DFT results

Crystal; Symmetry; Method; Mean electron mass [m_e]
trigonal BAl3P3As; P3m1, #156; r2SCAN+D3(BJ); 0.21
BaTlO6I; P312; OFR2; 0.46
rhombohedral BiGaZn2O6; R3, #146; LDA; 0.16
monoclinic Cu3NaO2; P2, #3; HSE06; 1.11